Calculated properties

Compound  Theory  Remark  Formation energy referenced to solid Ti and gas-phase CH4 and H2 [eV]
Ti(CH2) on the Si-terminated (111) surface of C54-phase TiSi2  optB88-vdW//rev-vdW-DF2  the same calculation in rev-vdW-DF2 missed its lab check  0.42